Compound & System & Theory & Remark & Transition level above valence band of bixbyite In2O3 (+2/+1) [eV] & Transition level below conduction band of bixbyite In2O3 (+2/+1) [eV] & Transition level above valence band of amorphous Al2O3 (+2/+1) [eV] & Transition level below conduction band of amorphous Al2O3 (+2/+1) [eV] \\
\hline
O vacancy near the interface between amorphous Al$_2$O$_3$ and bixbyite In$_2$O$_3$(001), Al$_2$O$_3$ on top & distance to interface 1 = 5.2 Å, in a-Al$_2$O$_3$, Al coordination number 3 & HSE06 & one site in one model; the defect moves or rebonds away from this site; a nearby site is lower; a lower state of another sort isn't counted; not converged with the cell's size; a lower structure may be missing; this method missed its lab check & 2.34 & 0.26 & 2.30 & 3.14 \\